Computed values

At the LDA level, a nanosheet of SnGeS2 (#26) (1-layer slab) shows a calculated minimum vertical band gap of 1.522 eV. At the PBE0@PBE level, a nanosheet of Bi3SbTe6 (#8) (2 layers thick) shows a calculated minimum vertical band gap of 1.481 eV. At the HSE06 level, alpha-HgI2 (P42/nmc) shows a calculated minimum vertical band gap of 1.969 eV. In the lab, it shows a band gap of 2.13 eV (tetragonal, 298 K). At the HSE06@PBE level, the (11-20) surface of SiC3 (R3m) (5.6 Å film) shows a calculated minimum vertical band gap of 1.211 eV.